Simulation summary

According to r2SCAN on HSE06 geometries, the Ca<sub>Ga</sub>–Fe<sub>Ga</sub> center in GaN (charge -1, spin 5/2, about Cs symmetry, nucleus: Ga with 4 N at 1.89 to 1.97 Å, 3.29 Å from the atom with the most spin, mean of 2 alike) has a quadrupole coupling eQVzz/h of ⁶⁹Ga of -10.9 MHz and a net spin on the atom (in its Voronoi cell) of 0.009 electrons. According to DD-PBE0 on HSE06 geometries, the Cl<sub>O</sub>–Li<sub>Ga</sub> center in monoclinic Ga<sub>2</sub>O<sub>3</sub> (charge +1, spin 1, on the Ga site with 4 O at a mean 1.84 Å and the O site with 3 Ga at a mean 1.91 Å, about Cs symmetry, nucleus: Ga with 4 O at 1.83 to 1.86 Å, 3.19 Å from the atom with the most spin, mean of 2 alike) has a quadrupole coupling eQVzz/h of ⁶⁹Ga of 18.0 MHz and a net spin on the atom (in its Voronoi cell) of -0.003 electrons.